Computed values

formula  symmetry  functional  shortest Np–O distance [Å]  shortest Pu–O distance [Å]  shortest Sr–O distance [Å]
Sr2NpPuO6  P21/c  r2SCAN+U  2.24  2.24  2.50